According to r2SCAN, PtCuAl6 in #123 (under 3 GPa) has a relative volume change of -2.397 %.
According to PBEsol, Eu3SnZnTe5 in #160 (under 1 GPa) has a relative volume change of -2.225 %.
According to r²SCAN+D3(BJ), C18H10Cl2N2O4 in #14 (under 1.5 GPa) has a relative volume change of -7.384 %.
According to r2SCAN, ordered Ag2Te0.5S2.5 in #87 (under 5 GPa) has a relative volume change of -5.672 %.